reaction Co(acac)3(g) + 3 Al(CH3)2Cl(g) → CoAl(s) + 1/2 AlCl3(g) + 3/2 AlCl(g) + 21/4 C2H4(g) + 6 CO(g) + 9/2 CH4(g), acac: acetylacetonate by r²SCAN+rVV10//rev-vdW-DF2 (remark: this method missed its lab check, putting depositions too far uphill) → electronic reaction energy 12.32 eV, reaction free energy with each gas at 1 bar (200 °C) 2.05 eV, reaction free energy with each gas at 1 bar (300 °C) 0.11 eV, reaction free energy with each gas at 1 bar (400 °C) -1.80 eV
gas-phase reaction Pt(CH3)2(CO)2 → Pt(CO)2 + C2H6 by r²SCAN+rVV10//PBE0-D3(BJ) (remark: not checked against measurements) → reaction enthalpy at 298 K 6.1 kJ/mol
an adatom of Ni on free-standing monolayer 1T-ZrS2 by hybrid DFT (HSE06) (remark: not checked against measurements) → binding energy of the free neutral atom to the sheet (positive if bound) 3.17 eV
the gas-phase dissociative ionization e⁻ + ZnH(OtBu) → Zn(OtBu) + H⁺ + 2 e⁻ by CCSD(T)//ωB97X-D3(BJ) (remark: not checked against measurements) → thermochemical threshold energy at 0 K 17.07 eV
HCOOH* dissociation to CHOH* + O* on CO/Rh(111) with 6.0 CO species/nm², 1.01 nm² cell by harmonic transition-state theory on optB88-vdW//rev-vdW-DF2 (remark: the same calculation in rev-vdW-DF2 missed its lab check on clean surfaces' barriers) → log10 of the forward rate constant in s⁻¹ (200 °C) -2.1, log10 of the forward rate constant in s⁻¹ (300 °C) 0.2, log10 of the forward rate constant in s⁻¹ (400 °C) 1.9, log10 of the backward rate constant in s⁻¹ (300 °C, per site at unit coverages) 6.9, log10 of the reaction probability per collision from the gas (300 °C, if the layer doesn't block it) -7.2
polar orthorhombic (Pca21) Hf0.5Zr0.5O2 with Al on 18.8% of the cation sites and compensating vacancies on 4.69% of the O sites, stress-free, one quasi-random Hf13Zr13Al6O61 cell, single domain, axis 1 the long one and 3 along the polarization as counted from fluorite by r²SCAN+rVV10 (remark: not checked against measurements) → piezoelectric constant d33 -4.0 pm/V, piezoelectric constant d31 -0.7 pm/V, piezoelectric constant d32 -1.2 pm/V, piezoelectric constant d15 -0.2 pm/V, piezoelectric constant d24 5.3 pm/V, piezoelectric constant d33,f of a clamped film (along c) -4.65 pm/V
amorphous In-Ga-Zn-O (In:Ga:Zn = 5:1:3), Zn atom (bonded to 4 O at 1.92 to 2.04 Å), defect-free, quenched sample 2 by r²SCAN with semicore states (remark: such values missed their lab check; a learned potential made the glass) → quadrupole coupling C_Q of ⁶⁷Zn -17.3 MHz
bare Ru(0001), reaction HfCp(NMe2)3 → Hf(C5H5)(NMe2)2* + NMe2* (HfCp(NMe2)3 = (cyclopentadienyl)tris(dimethylamido)hafnium) at a full inhibitor layer of pivalic acid (bound by tBuCOOH → C5H9O2* + ½ H2; 3.8 per nm²), 1.57 nm² cell, gas at 10 Pa by transition-state theory on r²SCAN+rVV10 (remark: not checked against measurements; from a constrained structure, not a true saddle; the final products' energy is unknown; the inhibitors move aside, over an unknown barrier; with estimated vibrations) → log10 of the net rate per site in s⁻¹, ignoring competing reactions (150 °C) -58.7, log10 of the net rate per site in s⁻¹, ignoring competing reactions (250 °C) -48.8, log10 of the net rate per site in s⁻¹, ignoring competing reactions (350 °C) -42.1